First-principles data

formula & symmetry & method & work function [eV] \\
\hline
RbHfZr$_4$O$_2$N$_4$ & No. 187 & r2SCAN, for its lowest face & 2.64 \\